DFT results

CH₃N(CH₂)CH₃* + O* -> CH₃N(CH₂)CH₂* + OH* on Mo (110)
functional: harmonic transition-state theory on optB88-vdW//rev-vdW-DF2
remark: the same calculation in rev-vdW-DF2 missed its lab check on barriers
log10 of the forward rate constant in s⁻¹ at 200 °C, per site at unit coverages: -1.1
log10 of the forward rate constant in s⁻¹ at 300 °C, per site at unit coverages: 1.3
log10 of the forward rate constant in s⁻¹ at 400 °C, per site at unit coverages: 2.9
log₁₀(k_−1/s⁻¹), reverse step, per site with θ = 1 for each reacting adsorbate, T = 300 °C: 7.2

elementary step *HF → *F + *H on the Al-terminated (110) surface of Al₃Ti
functional: harmonic transition-state theory on optB88-vdW//rev-vdW-DF2
remark: the same calculation in rev-vdW-DF2 missed its lab check on barriers
log10 of the forward rate coefficient in s⁻¹ at 200 °C: 10.6
log10 of the forward rate coefficient in s⁻¹ at 300 °C: 10.7
log10 of the forward rate coefficient in s⁻¹ at 400 °C: 10.8
log₁₀(k_−1/s⁻¹), reverse step, per site with θ = 1 for each reacting adsorbate, T = 300 °C: -0.6
log10 of the reactive sticking coefficient at 300 °C: -0.5

elementary step SiH₃CH₂CHCH₂* → SiH₂CH₂CHCH₂* + H* on the Si-terminated (011) surface of IrSi (axes b < a < c)
functional: harmonic transition-state theory on optB88-vdW//rev-vdW-DF2
remark: the same calculation in rev-vdW-DF2 missed its lab check on barriers; a pose with a barely broken bond is lower; it probably has a faster way to split
log10 of the forward rate coefficient in s⁻¹ at 200 °C: 7.7
log10 of the forward rate coefficient in s⁻¹ at 300 °C: 8.4
log10 of the forward rate coefficient in s⁻¹ at 400 °C: 8.9

elementary step SiCl₂I* → SiClI* + Cl* on the Si-terminated (011) surface of PtSi (axes b < a < c)
functional: harmonic transition-state theory on rev-vdW-DF2
remark: this method missed its lab check on barriers
log10 of the forward rate coefficient in s⁻¹ at 200 °C: 9.3
log10 of the forward rate coefficient in s⁻¹ at 300 °C: 9.9
log10 of the forward rate coefficient in s⁻¹ at 400 °C: 10.3
log₁₀(k_−1/s⁻¹), reverse step, per site with θ = 1 for each reacting adsorbate, T = 300 °C: 6.0

CH₂C* dissociation into CH₂* and C* on the Al/Co-terminated CoAl(110) surface
functional: harmonic transition-state theory on r2SCAN+rVV10//rev-vdW-DF2
remark: the same calculation in rev-vdW-DF2 missed its lab check on barriers; the slab's lower magnetic state isn't used
log10 of the forward rate coefficient in s⁻¹ at 200 °C: -8.7
log10 of the forward rate coefficient in s⁻¹ at 300 °C: -4.9
log10 of the forward rate coefficient in s⁻¹ at 400 °C: -2.3

the reaction CH3NHCHCH2* → CH3NHCCH2* + H* on Ru(0001)
functional: harmonic transition-state theory on rev-vdW-DF2
remark: this method missed its lab check on barriers
log10 of the forward rate coefficient in s⁻¹ at 200 °C: 10.8
log10 of the forward rate coefficient in s⁻¹ at 300 °C: 11.3
log10 of the forward rate coefficient in s⁻¹ at 400 °C: 11.6
log₁₀(k_−1/s⁻¹), reverse step, per site with θ = 1 for each reacting adsorbate, T = 300 °C: 7.3
log10 of the reactive sticking coefficient at 300 °C: 0.0

reaction TiI4* + Al* → TiI3* + AlI* on Al-terminated γ-TiAl(110)
functional: harmonic transition-state theory on RPBE//rev-vdW-DF2
remark: may include the slab's own magnetism; an adsorbed state has a lower form, perhaps behind a barrier; DFT didn't follow the whole path
log10 of the forward rate constant in s⁻¹ at 200 °C, per site at unit coverages: 9.8
log10 of the forward rate constant in s⁻¹ at 300 °C, per site at unit coverages: 10.2
log10 of the forward rate constant in s⁻¹ at 400 °C, per site at unit coverages: 10.5

the reaction Ti(N(CH3)2)2(Cp)* → Ti(N(CH3)2)(Cp)* + N(CH3)2* on Si-terminated TiSi(210) (axes b < c < a)
functional: harmonic transition-state theory on r2SCAN+rVV10//rev-vdW-DF2
remark: the same calculation in rev-vdW-DF2 missed its lab check on barriers
log10 of the forward rate coefficient in s⁻¹ at 200 °C: 9.6
log10 of the forward rate coefficient in s⁻¹ at 300 °C: 10.3
log10 of the forward rate coefficient in s⁻¹ at 400 °C: 10.9
log₁₀(k_−1/s⁻¹), reverse step, per site with θ = 1 for each reacting adsorbate, T = 300 °C: 8.3